First-principles data

cyclo-CH(CH2CH3)CH2CH2CH2CH2 adsorbed on Ir(100) by detailed balance with unit sticking on r2SCAN+rVV10//rev-vdW-DF2 (remark: the same calculation in rev-vdW-DF2 missed its lab check on binding energies) → desorption rate constant at 200 °C, log10(k/s⁻¹) 4.4, desorption rate constant at 300 °C, log10(k/s⁻¹) 6.6, desorption rate constant at 400 °C, log10(k/s⁻¹) 8.1
CH3CH2CH2CH3 adsorbed on Al/Cu-terminated η2-CuAl(001) (axes b < c < a) by detailed balance with unit sticking on optB88-vdW//rev-vdW-DF2 (remark: the same calculation in rev-vdW-DF2 missed its lab check on binding energies) → desorption rate constant at 200 °C, log10(k/s⁻¹) 10.5, desorption rate constant at 300 °C, log10(k/s⁻¹) 11.3, desorption rate constant at 400 °C, log10(k/s⁻¹) 11.8
CH3CHNCH3* on Al-terminated Ni2Al3(10-11) by detailed balance with unit sticking on rev-vdW-DF2 (remark: this method missed its lab check on binding energies) → desorption rate constant at 200 °C, log10(k/s⁻¹) -5.6, desorption rate constant at 300 °C, log10(k/s⁻¹) -1.4, desorption rate constant at 400 °C, log10(k/s⁻¹) 1.4
Al(Me-amd)(C2H5)2 adsorbed on Al-terminated NiAl(100), Me-amd: N,N'-dimethylacetamidinate by detailed balance with unit sticking on rev-vdW-DF2 (remark: this method missed its lab check on binding energies; a bond is so stretched that an adsorbate may be little more than its pieces) → desorption rate constant at 200 °C, log10(k/s⁻¹) -11.4, desorption rate constant at 300 °C, log10(k/s⁻¹) -5.5, desorption rate constant at 400 °C, log10(k/s⁻¹) -1.3
Al(CH3O)(CH3)2 adsorbed on Al-terminated D023-ZrAl3(110) by detailed balance with unit sticking on RPBE//rev-vdW-DF2 (remark: the same calculation in rev-vdW-DF2 missed its lab check on binding energies; some starts fell apart, so it may be short-lived) → desorption rate constant at 200 °C, log10(k/s⁻¹) 9.3, desorption rate constant at 300 °C, log10(k/s⁻¹) 10.9, desorption rate constant at 400 °C, log10(k/s⁻¹) 12.0
Cu(dmap)2 adsorbed on Al-terminated θ-CuAl2(001), dmap: 1-dimethylamino-2-propoxide by detailed balance with unit sticking on optB88-vdW//rev-vdW-DF2 (remark: the same calculation in rev-vdW-DF2 missed its lab check on binding energies; a bond is so stretched that an adsorbate may be little more than its pieces) → desorption rate constant at 200 °C, log10(k/s⁻¹) -32.8, desorption rate constant at 300 °C, log10(k/s⁻¹) -23.7, desorption rate constant at 400 °C, log10(k/s⁻¹) -17.3
Al(acac)(CH3)2/Pt(111), acac: acetylacetonate by detailed balance with unit sticking on rev-vdW-DF2 (remark: this method missed its lab check on binding energies; a bond is so stretched that an adsorbate may be little more than its pieces; some starts fell apart, so it may be short-lived) → desorption rate constant at 200 °C, log10(k/s⁻¹) 1.9, desorption rate constant at 300 °C, log10(k/s⁻¹) 5.1, desorption rate constant at 400 °C, log10(k/s⁻¹) 7.2
HCN on Al/Ru-terminated RuAl(110) by detailed balance with unit sticking on optB88-vdW//rev-vdW-DF2 (remark: the same calculation in rev-vdW-DF2 missed its lab check on binding energies) → desorption rate constant at 200 °C, log10(k/s⁻¹) -5.3, desorption rate constant at 300 °C, log10(k/s⁻¹) -1.4, desorption rate constant at 400 °C, log10(k/s⁻¹) 1.3
SiBr2Cl2 adsorbed on Si-terminated ZrSi2(021) (axes c < a < b) by detailed balance with unit sticking on optB88-vdW//rev-vdW-DF2 (remark: the same calculation in rev-vdW-DF2 missed its lab check on binding energies) → desorption rate constant at 200 °C, log10(k/s⁻¹) 11.5, desorption rate constant at 300 °C, log10(k/s⁻¹) 12.4, desorption rate constant at 400 °C, log10(k/s⁻¹) 12.9
surface-bound SiI4 on (210)-oriented HfSi (silicon termination, axial lengths b < c < a) by detailed balance with unit sticking on RPBE//rev-vdW-DF2 (remark: the same calculation in rev-vdW-DF2 missed its lab check on binding energies; an adsorbate has partly split; a pose with a barely broken bond is lower; some starts fell apart, so it may be short-lived) → desorption rate constant at 200 °C, log10(k/s⁻¹) 2.8, desorption rate constant at 300 °C, log10(k/s⁻¹) 5.1, desorption rate constant at 400 °C, log10(k/s⁻¹) 6.7
CH3CH2NHCH3 on Co/Si-terminated CoSi2(110) by detailed balance with unit sticking on r2SCAN+rVV10//rev-vdW-DF2 (remark: the same calculation in rev-vdW-DF2 missed its lab check on binding energies) → desorption rate constant at 200 °C, log10(k/s⁻¹) 3.9, desorption rate constant at 300 °C, log10(k/s⁻¹) 6.1, desorption rate constant at 400 °C, log10(k/s⁻¹) 7.7